Simulation summary

According to r2SCAN+rVV10, the etch step (*Si)(*SiH)2SiH + HCl(g) → (*SiH)2SiHCl + *SiH (HCl breaking the Si-Si back bond) on Si(110) with a single hydrogen atom chemisorbed on each first-layer silicon atom (A_cell = 1.25 nm²) has a dipole change Δμ per cell along the outward surface normal (TS minus starting surface) of -0.28 e Å, a q_Hirshfeld(reacting Cl, TS) of -0.14 e, a q_Hirshfeld(reacting H, TS) of -0.02 e and a Δμz per cell (surface with adsorbed products − initial surface, z pointing out of the surface) of -0.12 e Å.
At the r2SCAN+rVV10 level, the etch step (*N)2(*NH)SiF + HCl(g) → (*N)2SiClF···*NH2 (HCl adding across the Si-N back bond (to *NH)) on β-Si3N4(0001) with a mixed termination of 6.0 OH nm⁻² and 6.0 NH nm⁻² (A_cell = 1.50 nm²) (remark: the surface is metastable, as it has a lower form) shows a Δμz per cell (surface with adsorbed products − initial surface, z pointing out of the surface) of -0.08 e Å.
At the r2SCAN+rVV10 level, the etch step (*O)3Si(OH) + H3PO4(g) → (*O)2Si(OH)(OPO(OH)2) + *OH (H3PO4 breaking the Si-O back bond) on α-cristobalite SiO2(101) with 4.9 single silanols per nm² (1.63 nm² cell) shows a Δμz per cell (surface with adsorbed products − initial surface, z pointing out of the surface) of 0.40 e Å.